Computed values

With r²SCAN+U, we obtain for NiMn(CO3)2 (R-3) an incompressibility of 126 GPa.